First-principles data

r²SCAN run on TiN (Fm-3m), Cr on Ti's site at the coherent twin boundary through the cations on (111) finished: magnetic moment of Cr at the site nearest the fault plane = 1.72 μ_B, magnetic moment of Cr far from the fault = 2.33 μ_B
r²SCAN run on Ru (P63/mmc), substitutional Cr on the Ru site at the maximum of the generalized stacking fault energy (GSFE) curve for 1/3[-12-10] slip on the (10-10) plane finished: magnetic moment of Cr at the site nearest the fault plane = 2.48 μ_B, magnetic moment of Cr far from the fault = 1.91 μ_B
r²SCAN run on Cu (Fm-3m), substitutional Cr on the Cu site at the maximum of the generalized stacking fault energy (GSFE) curve for 1/6[11-2] slip on the (111) plane finished: magnetic moment of Cr at the site nearest the fault plane = 3.44 μ_B, magnetic moment of Cr far from the fault = 3.39 μ_B